Simulation summary

α-cristobalite SiO2(101) surface with 4.9 single silanol groups per nm², C atom (bonded to 2 H, N and C; one of 6 alike) of intact adsorbed Al(NEt2)3, surface coverage 0.61 nm⁻² by r2SCAN+rVV10 (remark: at best metastable, as a reacted form is lower) => interatomic distance between bonded C and H atoms 1.10 Å, interatomic distance between bonded C and N atoms 1.47 Å, r(C-C) 1.51 Å, height above the topmost non-hydrogen atom of the adsorbate-free surface 2.1 Å
wurtzite gallium(III) nitride, pair made of a zinc substitutional on gallium and a beryllium substitutional on gallium (Zn_Ga–Be_Ga), charge -1, spin 1/2, about C1 symmetry, nucleus: Ga with 4 N at 1.95 to 1.97 Å, 4.59 Å from the atom with the most spin by hybrid DFT (HSE06) (remark: the sign means little, as η is near 1) => CQ(⁶⁹Ga) 6.07 MHz, electric field gradient asymmetry parameter 0.98
V_O with added F near the a-La2O3/a-SiO2 interface, a-La2O3 side of interface 1, d = 1.8 Å by HISS (remark: one site in one model; a metastable level in HSE06; includes a wider rearrangement of the stack; the same calculation in HSE06 missed its lab check) => (+2/+1) charge transition level above the a-La2O3 VBM 1.24 eV
bare NiAl(110) surface, ordered monolayer of the thiol C11H25NS (R-SH → RS* + ½ H2, R = 11-aminoundecyl) by r2SCAN+rVV10 on rev-vdW-DF2 geometries (remark: this kind of calculation missed its lab check) => preferred areal density based on per-molecule energy (3.46 versus 4.33) 3.46 molecules/nm²
Si(110) covered with hydrogen except at the reacting site, band of the bend of SiH bonded to three Si (2 modes per cell) beside the reacting site before the step SnH4(g) → SnH3* + H* (at two bonded surface atoms (bare Si and bare Si)), supercell cross-section 1.3 nm² by rev-vdW-DF2 (remark: not checked against measurements) => infrared intensity I⊥ (per cell, field perpendicular to the surface plane) 1.2 km/mol
copper (Cu) (Fm-3m, no. 225), random substitution of copper by niobium, concentration of 12.0 per 100 host sites, no thermal vibrations, isotropic average by r2SCAN + Kubo-Greenwood on PBEsol geometries => ρ_res 125 uOhm cm, specific residual resistivity of the defects ρ0/c 10 μΩ cm per % of sites
Mo(110), with half a layer of O in threefold hollows (2×1), N atom (in C9H17N2Zr; bonded to 2 C and Zr) of reacted ZrCp(NMe2)3 (split into C9H17N2Zr (on Mo and O) and C2H6N (on Mo)), coverage 0.89 per nm² by PBEsol ΔSCF on r2SCAN+rVV10 geometries (remark: not checked against measurements; other products may be lower) => core-level N 1s binding-energy shift (relative to N bonded to 2 C and Zr in gaseous ZrCp(NMe2)3, a mean over 3 such atoms, after adding the adsorbate-free surface's work function) 0.23 eV
RuH2(PF3)4 adsorbed on Ru(0001) precovered with 1.9 PF3 per nm², 1.59 nm² cell by rev-vdW-DF2 (remark: this method missed its lab check on clean surfaces; an adsorbed state may be short-lived; it may split as it lands) => E_ads (negative if bound) -0.88 eV
w-aluminum nitride, pair made of a sulfur substitutional on nitrogen and a gallium substitutional on aluminum (S_N–Ga_Al), charge 0, spin 1/2, about Cs symmetry, nucleus: N with 4 Al at 1.86 to 1.90 Å, 3.21 Å from the atom with the most spin by hybrid DFT (HSE06) => PAW-sphere p spin population of the atom 0.020 electrons
an O vacancy with added H near the interface of SiO2 on the polar faces of 4H-SiC, 3.1 Å into the amorphous SiO2 from interface 1, the Si face, (0001), of 4H-SiC against SiO2 by DFT (r2SCAN) (remark: one site in one model; one charge is only metastable; the passivant doesn't stay bonded at the defect; the same calculation in HSE06 missed its lab check) => Et − Ev (+3/+1), 4H-SiC -0.66 eV, Et − Ev (+2/+1), 4H-SiC -1.46 eV
CuCl2(001), reaction Cu(CNCH3)* + 2 Cl* → Cu vacancy + CuCl2(CNCH3)(g) at a top Cu atom (originally bonded to 4 Cl), 1.67 nm² cell by rev-vdW-DF2//r2SCAN+rVV10 (remark: not checked against measurements; a lower magnetic state may exist; a structure isn't fully relaxed; another spin state is close in energy; includes a change of distant moments; its electronic state is in doubt) => ΔE_des of the etch product 2.80 eV
the reaction Al(CH3CH(CH2)CH3)(CH3)* → Al(CH3)* + CH3CH(CH2)CH3* on Al-terminated D023-ZrAl3(110) by harmonic transition-state theory on r2SCAN+rVV10//rev-vdW-DF2 (remark: the same calculation in rev-vdW-DF2 missed its lab check on barriers; no saddle, as the path falls straight to the products) => lg(k_rev/s⁻¹) at 300 °C, site-normalised, unit coverages 10.5
silicon and cerium co-doped HfO2, antipolar orthorhombic phase (Pbca), at 3.12% and 3.12% of cation sites, respectively, zero stress, one Hf30SiCeO64 special quasirandom structure (SQS) by DFT (LDA) (remark: not checked against measurements) => relative energy (polar Pca2_1 phase = 0) -2.8 meV per formula unit
C replacing Ga near the interface between an Al2O3 overlayer and cation-terminated In0.5Ga0.5As(001), distance into In0.5Ga0.5As from interface 1: 2.9 Å (upper cation-terminated (001) face of In0.5Ga0.5As, Al2O3 overlayer) by hybrid DFT (HSE06) (remark: one site in one model; shallow levels aren't counted; includes a wider rearrangement of the stack) => equilibrium defect charge state across the full band gap of In0.5Ga0.5As 1 e
a-In–Ga–Zn–O with cation ratio In:Ga:Zn = 5:1:6, O atom (neighbours Zn at 1.96 Å (which has 4 O), Zn at 2.02 Å (4 O), Zn at 2.08 Å (3 O), In at 2.26 Å (6 O); 2.35 Å from the defect) at an O vacancy (charge 0; the missing O was bonded to 4 Zn; nearest metals Zn at 1.6 Å, Zn at 1.6 Å, Zn at 1.7 Å, Zn at 2.1 Å and Ga at 3.5 Å), spectral broadening 1 eV, measured ZnO peak used as the energy calibration standard by r2SCAN with a full core hole (remark: not checked against measurements; a learned potential made the glass) => O K-edge XANES peak height (absolute cross section, peak 1 of 3) 1.38 Mb, σ_abs at O K-edge peak 2 of 3 0.61 Mb, oxygen K-edge X-ray absorption cross section at peak 3 of 3 0.47 Mb
reaction H2O2* → 2 OH* on Rh(111) precovered with 1.9 (MeCp) per nm², cell cross-section 1.57 nm^2 by rev-vdW-DF2 => stretched O–O distance of the dissociating bond in the transition state 1.63 Å, transition-state imaginary-mode wavenumber with immobile slab atoms, sign dropped 318 cm^-1, net atomic Bader charges summed over the adsorbate in the transition state -0.21 e, zero-point energy contribution to the forward activation barrier -0.03 eV
non-polar orthorhombic (Pbcn) HfO2 with La on 12.5% of the cation sites and compensating vacancies on 3.12% of the O sites, with the dopants filling adjacent cation planes in turn, normal to the polar phase's b axis, stress-free, Hf28La4O62 cell by r2SCAN+rVV10 (remark: not checked against measurements) => short lattice constant of the pseudocubic cell 5.073 Å, intermediate pseudocubic lattice constant 5.178 Å, length of the longest pseudocubic cell edge 5.561 Å
4H-polytype SiC(0001) with every topmost Si atom bearing one OH, ordered monolayer of the silanetriol C12H12O3Si (O-H* + R-Si(OH)3 → O-Si(OH)2R* + H2O, R = biphenyl-4-yl), areal density 3.49 nm⁻², 2-molecule supercell by rev-vdW-DF2 (remark: this kind of calculation missed its lab check; on the hexagonally stacked one of this polytype's two terraces; such changes were mostly too negative; the silanes aren't cross-linked; the uncoated slab has two close forms, which differ in work function) => Φ_coated − Φ_uncoated (step in E_vac at zero band bending) -0.67 eV
bare α-Al2O3(0001), C atom (bonded to 2 H, N and C; one of 2 alike) of intact adsorbed HNEt2, coverage 0.73 per nm² by HSE06 ΔSCF on r2SCAN+rVV10 geometries (remark: not checked against measurements) => core-level C 1s binding-energy shift (relative to C bonded to 2 H, N and C in gaseous HNEt2) 0.32 eV
the gas-phase reaction Ti(N(CH3)2)4 + cyclo[NHSiH2NHSiH2] → Ti(NHSiH2NHSiH2N(CH3)2)(N(CH3)2)3, second reactant: a molecular model of a silazane ring of two Si; surface modeled: silicon nitride by ωB97X-D3(BJ) (remark: a structure keeps a stray imaginary mode) => second reactant's reacting Si–N bond length 1.73 Å, Mayer bond index for the Si-N bond that reacts in the second reactant 1.05, partial atomic charge (Hirshfeld) on the reacting silicon of the second reactant 0.42 e
the reaction AlH(CH3)2* → AlH(CH3)* + CH3* on Al/Sc-terminated Al3Sc(111) precovered with 10.3 Sc per nm², 1.16 nm² cell by harmonic transition-state theory on RPBE//rev-vdW-DF2 (remark: the program warned about an electronic state; further bonds break past the saddle) => log10 γ at 300 °C, γ = reaction probability per gas-surface collision 0.0
TiTaN2 (I41/amd), In on Ta's site, an ordered alloy by optB86b-vdW on r2SCAN geometries (remark: not checked against measurements) => In impurity formation energy, referenced to bulk In and bulk Ta 4.23 eV
short-circuited Pt(111)/wurtzite Al0.67Sc0.33N(0001)/Pt(111) capacitor, 8-cation-plane film, zigzag-chain ordered alloy, fcc Pt electrodes strained in-plane to match the film, sharp interfaces, single domain, Ru monolayer in place of the interfacial Pt plane of the top electrode, P directed away from the top interface by r2SCAN+rVV10 (remark: not checked against measurements; an electrode reconstructed) => out-of-plane E-field in the film (negative if depolarizing) 3.6 MV/cm
zinc blende gallium(III) phosphide, pair made of a silicon substitutional on gallium and a nitrogen substitutional on phosphorus (Si_Ga–N_P), charge 0, spin 1/2, about Cs symmetry, nucleus: N with 1 Si at 1.83 Å and 3 Ga at 2.12 to 2.14 Å, part of the defect, 1.83 Å from the atom with the most spin by hybrid DFT (HSE06) (remark: probably depends on the cell's size) => PAW-sphere p spin population of the atom -0.008 electrons
Si44O66 model of amorphous SiOₓ with x = 1.5, reaction Si-O + HCl → Si-Cl + H-O of one molecule with one Si-O bond, single site selected for low ETS, d(Si–O) = 1.66 Å, θ(Si–O–Si) = 145°, attacked Si bonded to 2 O + 2 Si, leaving O to 2 Si by PBE0-D3(BJ) on r2SCAN+rVV10 geometries (remark: the glass is a bond-switching model) => calculated zone-center band gap of the bare supercell before adding the molecule 4.58 eV, calculated band gap Eg of the simulation cell (Γ point, pre-reactive complex) 4.62 eV, calculated E_LUMO − E_HOMO at Γ for the TS cell 4.41 eV, calculated HOMO–LUMO gap of the product cell at Γ 4.68 eV
thermal Ni ALD on Ni(111) with CpNiNO dosed before O2, doses: 10 Pa for 2 s then 100 Pa for 10 s, with 5 s purges by a mean-field microkinetic model on optB88-vdW//rev-vdW-DF2 (worse than guessing on published processes) (remark: this model missed its lab check; the growth of metal is probably false, as such processes give oxides; the model has no sink for the precursor's carbon, so any that stays limits growth; saturation is unsure, as dense layers rebuild the surface; no growth of Ni, with solid NiO favoured; that may be false, as this functional puts deposition too far uphill) => net number of Ni atoms deposited per unit area per cycle at 100 °C 0.00 atoms/nm²
ordered GeSe0.25S0.75 (P-1, no. 2), calcium substitutional on germanium (Ca_Ge), ordered alloy, 2i site 3-fold coordinated by S, average bond length 2.44 Å, elemental reservoirs by hybrid DFT (HSE06) (remark: not checked against measurements) => formation energy with the Fermi level at midgap -3.59 eV, stable charge state q at midgap EF 0.00 e, formation energy (charge 0, Fermi level at VBM) -3.59 eV
A-type lanthana, carbon substitutional on lanthanum (C_La), charge +1, at a 4-fold site of O, 4-fold site of O and a 4-fold site of O, C1 symmetry, local vibrational mode: the 6th highest of 6, mostly of atoms other than the defect's C by DFT (r2SCAN) (remark: its lab check passed, but had no case like this; the structure may be metastable in r2SCAN) => harmonic isotopic shift Δν relative to ¹²C on ¹³C labeling of the defect's C atom -1.9 cm^-1
TiAlN2 (titanium aluminum nitride) (I41/amd, no. 141), interstitial phosphorus diffusion, stable site: P in place of N, N pushed out, fastest path inside the (001) plane, 1 bar partial pressure of both PH3 and H2, dilute, no compound forming by PBEsol + harmonic transition-state theory on rescaled r2SCAN geometries and vibrations (remark: not checked against measurements; the small cell strains the interstitial, raising its energy; the small cell strains the saddle, raising its energy; one saddle of the network is mostly a move of host atoms, with an assumed prefactor) => common logarithm of the permeability coefficient in atoms per metre per second at 100 °C -100.5, common logarithm of the permeability coefficient in atoms per metre per second at 400 °C -45.6, common logarithm of the permeability coefficient in atoms per metre per second at 800 °C -20.1
a-In–Ga–Zn–O with cation ratio In:Ga:Zn = 1:1:4, O atom (bonded to 1 Ga and 2 Zn; 2.70 Å from the defect) at an O vacancy holding one H (charge -1; as H on metal; the missing O was bonded to 1 In and 2 Zn; nearest metals Zn at 1.6 Å, Zn at 1.8 Å, In at 1.8 Å, In at 2.8 Å and Zn at 2.8 Å) by DFT (r2SCAN) (remark: such values missed their lab check; a learned potential made the glass; metals trap two of the electrons, and in HSE06 such forms are almost never as stable as charge +1) => C_Q(¹⁷O) 4.95 MHz, quadrupolar asymmetry parameter ηQ 0.54
Ge (Fd-3m), interstitial Ag at the perfect screw dislocation, Burgers vector 1/2⟨110⟩, line along ⟨110⟩, core structure: glide set, reconstructed with a double period, one defect per 16.1 Å of line by DFT (r2SCAN) (remark: this method missed its lab check in Si; the clean core has a lower form, which was corrected for) => Eb to the dislocation (Eb > 0 attractive), EF − E_VBM = 0.05 eV 1.35 eV, Eb to the dislocation (Eb > 0 attractive), EF − E_VBM = 0.15 eV 1.35 eV
β-Si3N4(0001) surface terminated with 6.0 NH2 and 6.0 NH per nm², band of the umbrella of CH3 bonded to C (mixed with the wag of CH2 bonded to C and N; 2 modes per cell) at the reacting site before the step N-Hf(NH2)(NEtMe)2* + NH3 → N-Hf(NH2)2(NEtMe)* + HNEtMe (earlier: Hf(NEtMe)4 binds at N-H and loses NEtMe as HNEtMe, then NH3 replaces the grafted group's NEtMe with NH2, releasing HNEtMe), supercell cross-section 1.5 nm² by DFT-PBEsol (remark: such values missed their lab check in r2SCAN+rVV10) => mean harmonic wavenumber weighted by IR intensity 1319 cm^-1